{"formula": "K2BaCdP2", "sg": "#26", "xc": "r²SCAN", "electronic band gap at the r2SCAN level without SOC [eV]": 0.77}
{"formula": "Cd2Nb2O7", "sg": "#227", "xc": "r²SCAN", "electronic band gap at the r2SCAN level without SOC [eV]": 2.57}
{"formula": "Sr3InAlO6", "sg": "R-3c", "xc": "r²SCAN", "electronic band gap at the r2SCAN level without SOC [eV]": 3.56}
{"formula": "InGeS3", "sg": "P-31m", "xc": "r²SCAN", "electronic band gap at the r2SCAN level without SOC [eV]": 1.47}